First-principles data

Q: What does DFT-PBE give for Ag2O (P-3m1)?
A: The ΔEf is 0.06 eV atom⁻¹.
In experiments on Ag2O (Pn-3m), the formation enthalpy is -31.05 kJ/mol, or -0.1073 eV/atom (298.15 K).

Q: What does DFT-HSE06 give for Cs2LaCuBr6 (Fm-3m)?
A: The ΔEf is -1.76 eV atom⁻¹.

Task: estimate the r²SCAN+U+rVV10 result for Cs3Mn2F9 (C2).
Answer: volume 18.2 Å³ per atom

Q: What does HSEsol give for FrTaCl6 (P6_3mc)?
A: The magnetization M is 0.00 μ_B/atom.